crystal & space group & theory & result \\
\hline
Gd$_{2}$Pt & Pnma & r2SCAN meta-GGA & plasma frequency 2.76 eV; rms Fermi velocity 2.93 ×10⁵ m/s; resistivity times mean free path 21.3 ×10⁻¹⁶ Ω m²; lowest plasma frequency 2.31 eV; highest plasma frequency 3.03 eV; resistivity times mean free path along best axis 17.1 ×10⁻¹⁶ Ω m² \\
CsNa$_{4}$Au$_{3}$F$_{12}$ & Im-3 & r2SCAN meta-GGA & mean Bader basin volume (Cs) 30.1 Å³; mean Bader basin volume (Na) 8.0 Å³; mean Bader basin volume (Au) 19.5 Å³; mean Bader basin volume (F) 14.7 Å³ \\
CeCoIn$_{5}$ & P4/mmm & r2SCAN meta-GGA & formation energy -0.3 eV per atom \\
Ba$_{3}$Mg$_{2}$Ga$_{2}$ & Pbcm & r2SCAN meta-GGA & formation energy -0.3 eV per atom \\
Ba$_{8}$AuAs$_{5}$ & I-4 & r2SCAN+rVV10 & mean Bader basin volume (Ba) 29.0 Å³; mean Bader basin volume (Au) 41.3 Å³; mean Bader basin volume (As) 43.0 Å³ \\
CuAgSn & Immm & r2SCAN meta-GGA & interband ε2 (0.5 eV) 133; interband ε2 (0.75 eV) 79; interband ε2 (1 eV) 48; interband ε2 (1.25 eV) 34; interband ε2 (1.5 eV) 20; interband ε2 (2 eV) 8.6 \\
C$_{4}$H$_{12}$Cl$_{2}$CoN$_{20}$ & P4nc & r2SCAN+rVV10 & hole mass (in the ab plane) 46 m_e; hole mass (along c) 14 m_e \\
TlGaPaCl$_{6}$ & P-31c & r2SCAN+rVV10 & mean Bader charge (Tl) 0.80 e; mean Bader charge (Ga) 0.77 e; mean Bader charge (Pa) 2.48 e; mean Bader charge (Cl) -0.68 e \\